compound, space group, theory, E_form [eV/atom]
C₁₃H₁₅N₃S, "Cc, No. 9", r2SCAN+rVV10, 0.00
AgNiBr₄, "P2/m, No. 10", r2SCAN+U+rVV10, -0.45
Ag2Fe(BO3)2, P-1, r2SCAN+U, -1.62
LaGaSe₂, "Pm, No. 6", r2SCAN+rVV10, -1.61
TiNbTe₄, "C2/m, No. 12", r2SCAN+rVV10, -0.66
CrMnFe₂, "F4̄3m, No. 216", r2SCAN, 0.08
La2Rh3Al5, Ibam, r2SCAN, -0.84
Yb₂Cu₂O₅, "Pna2₁, No. 33", r2SCAN, -2.24